DFT results

BaSrSbI (R3m), (11-20) surface, 4.9 Å film by PBEsol -> conduction band minimum below the vacuum level 2.26 eV
HfO₂ (Pbcn), (010)-oriented surface, 11.4 Å film by HSEsol+SOC -> conduction band minimum below the vacuum level 2.33 eV [experimental value: HfO2 (phase not stated): electron affinity 2.7 eV]
NaSrBi (P6̄2m), (101̄0)-oriented surface, 21.6 Å film by sX-LDA -> conduction band minimum below the vacuum level 2.83 eV
ZnO₂ (Pa3̄), (110)-oriented surface, 5.2 Å film by mTASK -> conduction band minimum below the vacuum level 2.33 eV
SiS (Cmc2₁), 2D sheet, 1 layer by r2SCAN+D3(BJ) -> conduction band minimum below the vacuum level 4.66 eV
Al₂Te₅ (C2/m), 2D sheet, 1 layer by r2SCAN+D3(BJ) -> conduction band minimum below the vacuum level 3.55 eV
CaCoF₄ (I4₁/a), (101)-oriented surface, 9.4 Å film by PBEsol -> conduction band minimum below the vacuum level 3.29 eV
Sr₂SnS₃ (C2/c), (001)-oriented surface, 4.0 Å film by HSE06 -> conduction band minimum below the vacuum level 2.57 eV
Ag₂GeSTe₂ (Cmc2₁), (010)-oriented surface, 3.6 Å film by HSE12s -> conduction band minimum below the vacuum level 3.53 eV
SrHN (Cmcm), (001)-oriented surface, 8.1 Å film by HSE06 -> conduction band minimum below the vacuum level 1.14 eV
Sr₃SeTe₂ (Immm), (100)-oriented surface, 9.1 Å film by HSEsol -> conduction band minimum below the vacuum level 2.20 eV
Sn₂Ge₃Se₂Te₃ (R3m), (112̄0)-oriented surface, 4.2 Å film by r2SCAN -> conduction band minimum below the vacuum level 3.89 eV